DFT results

* CaAl2Si2 (P6_3/mmc), Pb incorporated on the Si sublattice, 1 out of 12: r²SCAN+SOC substitution energy 0.69 eV
* Au2InSn3 (P-6m2), Al substituting for Sn (site 4 of 4), 1 in 18: r²SCAN+D3(BJ)-ATM (remark: doubtful) substitution energy -0.03 eV